Computed values

orthorhombic Ca3In2O6(010) surface [Pbam, #55]
functional: r²SCAN
surface energy per unit area: 1.12 J m⁻²

Zn3Ti2O7 [Cmc21], (001) surface
functional: r²SCAN
surface energy per unit area: 1.25 J m⁻²

orthorhombic Zr3Co(041) surface [Cmcm, #63]
functional: r²SCAN
surface energy per unit area: 1.74 J m⁻²

hexagonal ordered Cs0.25K0.75(11-20) surface [P6_3/mmc, #194]
functional: r2SCAN+rVV10
surface energy per unit area: 0.12 J m⁻²